With MACE-MPA-0 (machine-learned potential), we obtain for ZnAlGaSe4 (space group I-4) a Debye characteristic temperature from elastic data of 261.0 K.
Calculations on ordered PbSe0.5S0.5 (space group P4/mmm) with DFT (PBEsol) yield a Debye characteristic temperature from elastic data of 215.0 K.
With SevenNet-l3i5+D3(BJ) (machine-learned potential), we obtain for ordered Hf0.5Zr0.5Ge0.5Si0.5O4 (space group I-4) a Debye characteristic temperature from elastic data of 558.0 K.
With r2SCAN meta-GGA, we obtain for L12 AlCu3 (space group Pm-3m) a Debye characteristic temperature from elastic data of 386.3 K.
Calculations on hafnium germanate (space group Pc) with MACE-MPA-0+D3(BJ) (machine-learned potential) yield a Debye characteristic temperature from elastic data of 485.8 K.
With MACE-MPA-0+D3(BJ) (machine-learned potential), we obtain for LuAl3O6 (space group Cm) a Debye characteristic temperature from elastic data of 562.8 K.
With PET-MAD-S 1.6 (machine-learned potential), we obtain for ordered K0.5Rb0.5SrCl3 (space group Cmmm) a Debye characteristic temperature from elastic data of 207.8 K.
With DFT (PBE), we obtain for La2YScO6 (space group Pm) a Debye characteristic temperature from elastic data of 327.4 K.
With DFT (PBEsol), we obtain for ordered CdTe0.75S0.25 (space group P-43m) a Debye characteristic temperature from elastic data of 170.0 K.
With PET-OMat-S (machine-learned potential), we obtain for CdGeSn4S3Se3 (space group P2/m) a Debye characteristic temperature from elastic data of 232.8 K.
Calculations on SnPb3Ge4 (space group Amm2) with PET-MAD-S 1.6 (machine-learned potential) yield a Debye characteristic temperature from elastic data of 176.3 K.
With PET-OMat-S (machine-learned potential), we obtain for SnSi5Ge6 (space group Cm) a Debye characteristic temperature from elastic data of 387.3 K.
With MACE-MPA-0 (machine-learned potential), we obtain for Lu2TaNbO8 (space group P2) a Debye characteristic temperature from elastic data of 361.1 K.
With optB88-vdW, we obtain for CdSnSb2 (space group P3m1) a Debye characteristic temperature from elastic data of 142.8 K.
With DFT (PBEsol), we obtain for ordered InP0.5As0.25Sb0.25 (space group Pmm2) (remark: doubtful) a Debye characteristic temperature from elastic data of 244.9 K.
Calculations on In3GaN4 (space group Pm) with PET-MAD-S 1.6 (machine-learned potential) yield a Debye characteristic temperature from elastic data of 421.8 K.
Calculations on SnGeSiN4 (space group P2_1/m) with PET-MAD-S 1.6 (machine-learned potential) yield a Debye characteristic temperature from elastic data of 509.3 K.
With DFT (PBE), we obtain for ordered Si0.625Ge0.375 (space group P-43m) a Debye characteristic temperature from elastic data of 483.9 K.
Calculations on RuRh (space group P4/mmm) with PET-OMAD-S (machine-learned potential) yield a Debye characteristic temperature from elastic data of 552.5 K.
Calculations on BaSr2Ti3O9 (space group P-3m1) with DFT (PBE) yield a Debye characteristic temperature from elastic data of 638.1 K.
With SevenNet-0 (machine-learned potential), we obtain for Ba2RuSnO6 (space group Fm-3m) a Debye characteristic temperature from elastic data of 416.5 K.
With EAM (force field), we obtain for Ta3Mo (space group Fm-3m) a Debye characteristic temperature from elastic data of 288.6 K.
With PBE+D3(BJ), we obtain for Hf2ZrS4Te2 (space group C2/m) a Debye characteristic temperature from elastic data of 215.4 K.
With DFT (PBEsol), we obtain for Pt3Ag2 (space group C2/m) a Debye characteristic temperature from elastic data of 251.5 K.
With DFT (PBEsol), we obtain for HfZr2Si3N8 (space group Pm) a Debye characteristic temperature from elastic data of 396.4 K.
With DFT (PBEsol), we obtain for AlGaNP (space group Pmn2_1) (remark: doubtful) a Debye characteristic temperature from elastic data of 512.3 K.
Calculations on ordered HfMo0.5W0.5O5 (space group Pm) with MACE-MPA-0 (machine-learned potential) yield a Debye characteristic temperature from elastic data of 196.7 K.
With MACE-MPA-0 (machine-learned potential), we obtain for Al4As3PO16 (space group I-4) a Debye characteristic temperature from elastic data of 353.2 K.
With MACE-MPA-0 (machine-learned potential), we obtain for Cr8CN3 (space group C222) a Debye characteristic temperature from elastic data of 561.9 K.
With SevenNet-0 (machine-learned potential), we obtain for TaV2Co6Ni3 (space group R-3m) a Debye characteristic temperature from elastic data of 373.8 K.
With DFT (PBEsol), we obtain for CdInAlO4 (space group R3m) a Debye characteristic temperature from elastic data of 368.4 K.
With PET-OMat-S (machine-learned potential), we obtain for ordered CsI0.5Br0.5 (space group P4/mmm) a Debye characteristic temperature from elastic data of 95.71 K.